Computed values

Task: estimate the DFT (PBE) result for a (11-20)-oriented hexagonal TaWN2 surface (P-6m2, No. 187) (5.8 Å film).
Answer: work function Φ 4.12 eV

Q: What does DFT (r2SCAN) give for a (100) film of LaCoSi (about 8 Å thick (on the ordered crystal's own axes))?
A: The work function Φ is 2.88 eV.

Task: estimate the DFT (r2SCAN) result for a (0001) film of Ir2Ni (about 13 Å thick ({111} on the underlying cubic axes), with Pd for the outermost Ir) (remark: doubtful).
Answer: work function Φ 4.77 eV

Q: What does PBE+D3(BJ) give for the (010) surface of MgCdZn2O4 (Amm2) (8.0 Å film)?
A: The work function Φ is 4.93 eV.

Q: What does r2SCAN+D3(BJ) give for a sheet of 3R-Nb2CS2 (3 layers) (remark: doubtful)?
A: The work function Φ is 5.73 eV.

Q: What does DFT (r2SCAN) give for a (010)-oriented orthorhombic Ni2GaAs surface (Pmn21, No. 31) (10.9 Å film)?
A: The work function Φ is 4.36 eV.

Q: What does DFT (PBE) give for a (111)-oriented alpha-Sn surface (11.3 Å film, hydrogen-capped)?
A: The work function Φ is 4.64 eV.

Q: What does DFT (PBEsol) give for the (0001) surface of Ni9Al2Ge (P-3m1) (6.1 Å film)?
A: The work function Φ is 4.97 eV.

Q: What does r2SCAN+D3(BJ) give for a sheet of α-AgF2 (Pbca) (2 layers)?
A: The work function Φ is 6.96 eV.

Q: What does vdW-DF2 give for a sheet of trigonal TiSSe (P3m1, No. 156) (4 layers) (remark: doubtful)?
A: The work function Φ is 5.70 eV.

Q: What does rSCAN give for a (0001) film of La (about 9 Å thick, with Sc for the outermost La)?
A: The work function Φ is 3.36 eV.

Task: estimate the DFT (PBE) result for the (001) surface of Hf5Te4 (I4/m) (5.7 Å film).
Answer: work function Φ 3.74 eV

Task: estimate the DFT (PBE) result for a sheet of NbWS2TeSe.
Answer: work function Φ 5.68 eV

Q: What does rev-vdW-DF2 give for a (11-20)-oriented rhombohedral ZrNbCN surface (R3m, No. 160) (4.8 Å film)?
A: The work function Φ is 3.81 eV.

Q: What does DFT (PBE) give for a (100)-oriented monoclinic Co3Ni2Si10 surface (C2/m, No. 12) (11.0 Å film)?
A: The work function Φ is 4.89 eV.

Task: estimate the PBE+D3(BJ) result for a sheet of rhombohedral In2Te3 (R-3m, No. 166) (1 layer).
Answer: work function Φ 5.32 eV

Q: What does PBE+rVV10L give for a (001)-oriented bcc Fe surface (21.3 Å film)?
A: The work function Φ is 3.99 eV.
In the lab, the (001) surface of Fe (Im-3m) shows a work function of 4.4 eV ((001) face, approximate value).

Q: What does DFT (PBE) give for a (010)-oriented orthorhombic PtAuSn8 surface (C222, No. 21) (5.9 Å film)?
A: The work function Φ is 4.06 eV.

Task: estimate the revPBE result for a (111)-oriented fluorite-type PtAl2 surface (Fm-3m, No. 225) (10.2 Å film).
Answer: work function Φ 3.96 eV

Q: What does r2SCAN+SOC give for a (100)-oriented tetragonal Na3Sn surface (I4/mmm, No. 139) (9.6 Å film)?
A: The work function Φ is 2.93 eV.

Q: What does r2SCAN+rVV10 give for a (100)-oriented monoclinic TiAl4 surface (C2/m, No. 12) (10.8 Å film)?
A: The work function Φ is 4.56 eV.

Q: What does DFT (r2SCAN) give for a (111) film of Ir2P (about 10 Å thick, with Co for the outermost Ir) (remark: doubtful)?
A: The work function Φ is 3.75 eV.

Task: estimate the vdW-DF-cx result for a (11-20)-oriented hexagonal NiPt surface (P-6m2, No. 187) (5.4 Å film).
Answer: work function Φ 5.05 eV

Task: estimate the DFT (PBEsol) result for the (10-10) surface of NiAs-type NiBi (P63/mmc) (7.1 Å film).
Answer: work function Φ 4.32 eV

Task: estimate the DFT (PBEsol) result for a (110) film of TiAu (about 7 Å thick, with Cu for the outermost Au).
Answer: work function Φ 3.88 eV

Q: What does DFT (r2SCAN) give for a (100)-oriented orthorhombic InBAlAs3 surface (Imm2, No. 44) (5.7 Å film)?
A: The work function Φ is 4.72 eV.

Task: estimate the DFT (PBE) result for a (010)-oriented orthorhombic PdNiGe2 surface (Pmc21, No. 26) (12.0 Å film).
Answer: work function Φ 4.31 eV

Task: estimate the DFT (LDA) result for a (110)-oriented fcc Cu surface (8.8 Å film).
Answer: work function Φ 4.58 eV
Experiment gives it a work function of 4.7 eV (fcc, (110) face).

Q: What does DFT (r2SCAN) give for a (010)-oriented orthorhombic AgCuAl surface (Imm2, No. 44) (6.3 Å film)?
A: The work function Φ is 4.15 eV.

Q: What does DFT (PBE) give for a (11-20)-oriented hexagonal BaPtSb surface (P-6m2, No. 187) (11.3 Å film)?
A: The work function Φ is 3.50 eV.

Q: What does DFT (r2SCAN) give for a (10-10) film of MnSb (about 10 Å thick)?
A: The work function Φ is 4.67 eV.

Q: What does DFT (PBE) give for a (110)-oriented tetragonal TiCoCuAl surface (P4mm, No. 99) (4.0 Å film)?
A: The work function Φ is 4.25 eV.